Simulation summary

At the r2SCAN+rVV10 level, Pmn21 AgCu2PS4(010) on 6H SiC(10-10) shows a shortest nearest-neighbor distance across the interface of 1.83 angstrom and a dipole-induced potential shift at the interface of 0.204 eV.

According to r2SCAN+rVV10, the Ca2Ge (100)/MgO (100) interface has an interface separation energy of 0.510 J/m^2, a shortest nearest-neighbor distance across the interface of 2.36 angstrom and a dipole-induced potential shift at the interface of 0.598 eV.

According to r2SCAN+rVV10, the A15 W (111)/BaMg2Sb2 (0001) interface has a shortest nearest-neighbor distance across the interface of 2.70 angstrom and a dipole-induced potential shift at the interface of 1.37 eV.

At the r2SCAN+rVV10 level, the AlInP2 (100) [zincblende (110)]/LaCuO2 (01-12) interface shows an interface separation energy of 0.758 J/m^2, a shortest nearest-neighbor distance across the interface of 1.76 angstrom and a dipole-induced potential shift at the interface of 1.23 eV.